Computed values

ωB97X-D3(BJ) predicts that the gas-phase ligand exchange NiCl2 + SiH3N(CH3)2 → Ni(N(CH3)2)Cl + SiH3Cl has a Ni-N bond length in the first product (bond formed by the reaction) of 1.77 Å, a Mayer bond order of the new Ni-N bond in the first product of 1.07, a Ni Hirshfeld charge (first product) of 0.34 e, a length of the new silicon–chlorine bond in the second reaction product of 2.05 Å, a Mayer bond order (MBO) of the newly formed Si–Cl bond in the second product of 1.13 and a Hirshfeld charge on Si in the second product of 0.34 e.